Simulation summary

r2SCAN+rVV10 gives orthorhombic K2NiVS4 (Fddd, #70) an electron density of states mass of 7.0 m_e, an effective density of conduction states at 300 K of 4.7e+20 per cm³, a distance to the next conduction band of its spin of 0.58 eV, a hole mass of 5.9 m_e, a hole density of states mass of 8.3 m_e and an effective density of valence states at 300 K of 6e+20 per cm³.